r2SCAN+rVV10 shifted to the HSE06 gap predicts that K4SiSe4 (P42/nmc, #137) has a static refractive index n(0) of 1.96, an ε_inf of 3.86, an optical constant n at 589 nm of 2.04, a birefringence Δn at long wavelengths of 0.013, a birefringence at 589 nm of 0.015 and an Abbe value of 17.
HSE06 gives Rb3PaU3Se8 (R-3m, #166) a calculated energy band gap of 0.7 eV.